crystal & space group & method & result \\
\hline
B2 CaCd & #221 & DFT (r2SCAN) & colour CIELAB (L*) 75; colour CIELAB (a*) -10; colour CIELAB (b*) -7; colour CIELAB (C*) 12 \\
orthorhombic IrCuGa2 & #67 & DFT (r2SCAN) & mean Bader charge (Ir) -1.10 e; mean Bader charge (Cu) -0.03 e; mean Bader charge (Ga) 0.56 e \\